Calculated properties

Zn3RhGa2 (space group Immm)
functional: PBEsol
volume: 16 Å³/atom

PbB2S3F2 (space group P31m)
functional: optB86b-vdW
volume: 17 Å³/atom